Simulation summary

| Crystal | System | Theory | Remark | Reverse barrier [eV] |
|---|---|---|---|---|
| otherwise hydrogen-terminated Si(001) 2x1 surface | reaction GeH3SiH3(g) → GeH3* + SiH3* (dissociative adsorption) at neighbouring atoms of two dimers in one row (bare Si and bare Si), 2.36 nm² cell | RPBE//r2SCAN+rVV10 | r2SCAN+rVV10 missed its lab check on barriers; other bonds change too; the product isn't quite the equation's | 1.22 |